| Crystal | System | Method | Remark | Result |
|---|---|---|---|---|
| ZrO2/SiO2 gate stack on Si(001) | Si atom (bonded to 1 O at 1.65 Å and 3 Si at 2.38 to 2.49 Å; 1.3 Å from the defect's centre; 0.4 Å into the Si from the Si/SiO2 interface at the channel's upper face) at an O vacancy (charge 0; 0.1 Å into the amorphous SiO2 from the Si/SiO2 interface at the channel's upper face) in a stack | r²SCAN ΔSCF on HSE06 geometries | atoms' shifts narrowly missed their lab check; one small model of the interface; the frozen core made Si's shifts 12% too large in test molecules | ΔEB(Si 2p) relative to the same atom in the defect-free system -0.65 eV |
| HfO2 on (001) silicon | Si atom (bonded to 3 Si at 2.31 to 2.36 Å and 1 Sb at 2.62 Å; bonded to the added Sb; 2.0 Å into the Si from the interface) at a Si dangling bond (backed by two Si and one O) with Sb in place of the Si (charge 0; 0.1 Å into the Si from the interface) in a stack | PBEsol ΔSCF on HSE06 geometries | atoms' shifts narrowly missed their lab check; one small model of the interface; the frozen core made Si's shifts 12% too large in test molecules | ΔBE(Si 2p) vs. the interior mean of defect-free Si -0.03 eV; initial-state term of the Si 2p XPS chemical shift, measured from the mean peak position within the Si layer of the defect-free model -0.03 eV; Si 2p final-state shift, referenced to the mean peak position in the interior of the pristine Si 0.00 eV |